an isolated pair of neutral Te and Os atoms, lowest electronic state found, classical scattering by the repulsive part of the potential, by centre-of-mass energy
functional: scalar-relativistic PBE0
remark: not checked against measurements
MTCS at 100 eV: 5.69 Å²
MTCS at 300 eV: 3.75 Å²
MTCS at 1000 eV: 2.16 Å²
MTCS at 3000 eV: 1.22 Å²

isolated system of one neutral helium atom and one neutral selenium atom, lowest electronic state found, classical scattering by the repulsive part of the potential, by centre-of-mass energy
functional: scalar-relativistic r²SCAN
remark: not checked against measurements
MTCS at 100 eV: 1.37 Å²
MTCS at 300 eV: 0.676 Å²
MTCS at 1000 eV: 0.253 Å²
MTCS at 3000 eV: 0.0912 Å²

isolated system of one neutral iron atom and one neutral lutetium atom, lowest electronic state found, classical scattering by the repulsive part of the potential, by centre-of-mass energy
functional: scalar-relativistic PBE0
remark: not checked against measurements
MTCS at 100 eV: 3.78 Å²
MTCS at 300 eV: 2.51 Å²
MTCS at 1000 eV: 1.49 Å²
MTCS at 3000 eV: 0.828 Å²

an isolated pair of neutral Ne and Sc atoms, lowest electronic state found, classical scattering by the repulsive part of the potential, by centre-of-mass energy
functional: scalar-relativistic Hartree-Fock
remark: not checked against measurements
MTCS at 100 eV: 2.62 Å²
MTCS at 300 eV: 1.38 Å²
MTCS at 1000 eV: 0.657 Å²
MTCS at 3000 eV: 0.272 Å²

isolated system of one neutral manganese atom and one neutral bismuth atom, lowest electronic state found, classical scattering by the repulsive part of the potential, by centre-of-mass energy
functional: scalar-relativistic MP2
remark: not checked against measurements; less sure, as one determinant describes the pair poorly
MTCS at 100 eV: 4.94 Å²
MTCS at 300 eV: 3.07 Å²
MTCS at 1000 eV: 1.68 Å²
MTCS at 3000 eV: 0.915 Å²

isolated system of one neutral gold atom and one neutral mercury atom, lowest electronic state found, classical scattering by the repulsive part of the potential, by centre-of-mass energy
functional: scalar-relativistic CCSD(T)
remark: not checked against measurements
MTCS at 100 eV: 6.16 Å²

isolated system of one neutral selenium atom and one neutral ruthenium atom, lowest electronic state found, classical scattering by the repulsive part of the potential, by centre-of-mass energy
functional: scalar-relativistic Hartree-Fock
remark: not checked against measurements
MTCS at 100 eV: 4.56 Å²
MTCS at 300 eV: 2.91 Å²
MTCS at 1000 eV: 1.57 Å²
MTCS at 3000 eV: 0.830 Å²

an isolated pair of neutral Mg and Kr atoms, lowest electronic state found, classical scattering by the repulsive part of the potential, by centre-of-mass energy
functional: scalar-relativistic LDA
remark: not checked against measurements
MTCS at 100 eV: 3.56 Å²
MTCS at 300 eV: 1.94 Å²
MTCS at 1000 eV: 0.952 Å²
MTCS at 3000 eV: 0.431 Å²

isolated system of one neutral arsenic atom and one neutral lead atom, lowest electronic state found, classical scattering by the repulsive part of the potential, by centre-of-mass energy
functional: scalar-relativistic PBE0
remark: not checked against measurements
MTCS at 100 eV: 5.02 Å²
MTCS at 300 eV: 3.27 Å²
MTCS at 1000 eV: 1.88 Å²
MTCS at 3000 eV: 1.03 Å²

isolated system of one neutral zinc atom and one neutral platinum atom, lowest electronic state found, classical scattering by the repulsive part of the potential, by centre-of-mass energy
functional: scalar-relativistic MP2
remark: not checked against measurements
MTCS at 100 eV: 4.52 Å²

isolated system of one neutral zinc atom and one neutral tin atom, lowest electronic state found, classical scattering by the repulsive part of the potential, by centre-of-mass energy
functional: scalar-relativistic ωB97M-V
remark: not checked against measurements
MTCS at 100 eV: 4.45 Å²
MTCS at 300 eV: 2.86 Å²
MTCS at 1000 eV: 1.56 Å²
MTCS at 3000 eV: 0.823 Å²

an isolated pair of neutral O and Re atoms, lowest electronic state found, classical scattering by the repulsive part of the potential, by centre-of-mass energy
functional: scalar-relativistic r²SCAN
remark: not checked against measurements
MTCS at 100 eV: 2.71 Å²
MTCS at 300 eV: 1.73 Å²
MTCS at 1000 eV: 0.923 Å²
MTCS at 3000 eV: 0.450 Å²

an isolated pair of neutral Au and Pb atoms, lowest electronic state found, classical scattering by the repulsive part of the potential, by centre-of-mass energy
functional: scalar-relativistic PBE0
remark: not checked against measurements
MTCS at 100 eV: 6.21 Å²
MTCS at 300 eV: 4.15 Å²
MTCS at 1000 eV: 2.45 Å²
MTCS at 3000 eV: 1.41 Å²

isolated system of one neutral rhodium atom and one neutral tungsten atom, lowest electronic state found, classical scattering by the repulsive part of the potential, by centre-of-mass energy
functional: scalar-relativistic r²SCAN
remark: not checked against measurements
MTCS at 100 eV: 4.75 Å²
MTCS at 300 eV: 3.25 Å²
MTCS at 1000 eV: 1.95 Å²
MTCS at 3000 eV: 1.11 Å²

an isolated pair of neutral Sc and Ta atoms, lowest electronic state found, classical scattering by the repulsive part of the potential, by centre-of-mass energy
functional: scalar-relativistic ωB97M-V
remark: not checked against measurements
MTCS at 100 eV: 4.12 Å²
MTCS at 300 eV: 2.61 Å²
MTCS at 1000 eV: 1.46 Å²
MTCS at 3000 eV: 0.770 Å²

isolated system of one neutral beryllium atom and one neutral gold atom, lowest electronic state found, classical scattering by the repulsive part of the potential, by centre-of-mass energy
functional: scalar-relativistic LDA
remark: not checked against measurements
MTCS at 100 eV: 2.48 Å²
MTCS at 300 eV: 1.41 Å²
MTCS at 1000 eV: 0.656 Å²
MTCS at 3000 eV: 0.290 Å²

isolated system of one neutral magnesium atom and one neutral bromine atom, lowest electronic state found, classical scattering by the repulsive part of the potential, by centre-of-mass energy
functional: scalar-relativistic r²SCAN
remark: not checked against measurements
MTCS at 100 eV: 3.35 Å²

isolated system of one neutral calcium atom and one neutral platinum atom, lowest electronic state found, classical scattering by the repulsive part of the potential, by centre-of-mass energy
functional: scalar-relativistic LDA
remark: not checked against measurements
MTCS at 100 eV: 4.13 Å²
MTCS at 300 eV: 2.67 Å²
MTCS at 1000 eV: 1.51 Å²
MTCS at 3000 eV: 0.799 Å²

an isolated pair of neutral Sb and W atoms, lowest electronic state found, classical scattering by the repulsive part of the potential, by centre-of-mass energy
functional: scalar-relativistic CCSD(T)
remark: not checked against measurements
MTCS at 100 eV: 5.68 Å²

isolated system of one neutral iron atom and one neutral tungsten atom, lowest electronic state found, classical scattering by the repulsive part of the potential, by centre-of-mass energy
functional: scalar-relativistic ωB97M-V
remark: not checked against measurements
MTCS at 100 eV: 3.84 Å²
MTCS at 300 eV: 2.57 Å²
MTCS at 1000 eV: 1.53 Å²
MTCS at 3000 eV: 0.854 Å²

isolated system of one neutral ruthenium atom and one neutral lanthanum atom, lowest electronic state found, classical scattering by the repulsive part of the potential, by centre-of-mass energy
functional: scalar-relativistic ωB97M-V
remark: not checked against measurements
MTCS at 100 eV: 4.94 Å²
MTCS at 300 eV: 3.40 Å²
MTCS at 1000 eV: 1.97 Å²
MTCS at 3000 eV: 1.08 Å²

an isolated pair of neutral B and Rh atoms, lowest electronic state found, classical scattering by the repulsive part of the potential, by centre-of-mass energy
functional: scalar-relativistic MP2
remark: not checked against measurements
MTCS at 100 eV: 2.25 Å²
MTCS at 300 eV: 1.34 Å²
MTCS at 1000 eV: 0.619 Å²
MTCS at 3000 eV: 0.269 Å²

isolated system of one neutral cobalt atom and one neutral rubidium atom, lowest electronic state found, classical scattering by the repulsive part of the potential, by centre-of-mass energy
functional: scalar-relativistic LDA
remark: not checked against measurements
MTCS at 100 eV: 3.63 Å²
MTCS at 300 eV: 2.33 Å²
MTCS at 1000 eV: 1.32 Å²
MTCS at 3000 eV: 0.675 Å²

isolated system of one neutral boron atom and one neutral tin atom, lowest electronic state found, classical scattering by the repulsive part of the potential, by centre-of-mass energy
functional: scalar-relativistic ωB97M-V
remark: not checked against measurements
MTCS at 100 eV: 2.63 Å²
MTCS at 300 eV: 1.47 Å²
MTCS at 1000 eV: 0.684 Å²
MTCS at 3000 eV: 0.289 Å²

isolated system of one neutral nitrogen atom and one neutral neon atom, lowest electronic state found, classical scattering by the repulsive part of the potential, by centre-of-mass energy
functional: scalar-relativistic Hartree-Fock
remark: not checked against measurements
MTCS at 100 eV: 1.45 Å²
MTCS at 300 eV: 0.769 Å²
MTCS at 1000 eV: 0.323 Å²
MTCS at 3000 eV: 0.111 Å²

an isolated pair of neutral Cs and W atoms, lowest electronic state found, classical scattering by the repulsive part of the potential, by centre-of-mass energy
functional: scalar-relativistic PBE0
remark: not checked against measurements
MTCS at 100 eV: 5.92 Å²
MTCS at 300 eV: 3.81 Å²
MTCS at 1000 eV: 2.17 Å²
MTCS at 3000 eV: 1.22 Å²

isolated system of one neutral iron atom and one neutral iridium atom, lowest electronic state found, classical scattering by the repulsive part of the potential, by centre-of-mass energy
functional: scalar-relativistic CCSD(T)
remark: not checked against measurements
MTCS at 100 eV: 4.02 Å²

isolated system of one neutral cobalt atom and one neutral lanthanum atom, lowest electronic state found, classical scattering by the repulsive part of the potential, by centre-of-mass energy
functional: scalar-relativistic r²SCAN
remark: not checked against measurements
MTCS at 100 eV: 3.95 Å²
MTCS at 300 eV: 2.64 Å²
MTCS at 1000 eV: 1.53 Å²
MTCS at 3000 eV: 0.816 Å²

isolated system of one neutral sulfur atom and one neutral titanium atom, lowest electronic state found, classical scattering by the repulsive part of the potential, by centre-of-mass energy
functional: scalar-relativistic MP2
remark: not checked against measurements
MTCS at 100 eV: 3.17 Å²
MTCS at 300 eV: 1.90 Å²
MTCS at 1000 eV: 0.885 Å²
MTCS at 3000 eV: 0.391 Å²

isolated system of one neutral gallium atom and one neutral selenium atom, lowest electronic state found, classical scattering by the repulsive part of the potential, by centre-of-mass energy
functional: scalar-relativistic Hartree-Fock
remark: not checked against measurements
MTCS at 100 eV: 3.83 Å²
MTCS at 300 eV: 2.39 Å²
MTCS at 1000 eV: 1.35 Å²
MTCS at 3000 eV: 0.695 Å²

isolated system of two neutral bromine atoms, lowest electronic state found, classical scattering by the repulsive part of the potential, by centre-of-mass energy
functional: scalar-relativistic r²SCAN
remark: not checked against measurements
MTCS at 100 eV: 4.48 Å²
MTCS at 300 eV: 2.73 Å²
MTCS at 1000 eV: 1.45 Å²
MTCS at 3000 eV: 0.763 Å²

isolated system of one neutral bromine atom and one neutral cesium atom, lowest electronic state found, classical scattering by the repulsive part of the potential, by centre-of-mass energy
functional: scalar-relativistic r²SCAN
remark: not checked against measurements
MTCS at 100 eV: 5.73 Å²
MTCS at 300 eV: 3.44 Å²
MTCS at 1000 eV: 1.84 Å²
MTCS at 3000 eV: 0.958 Å²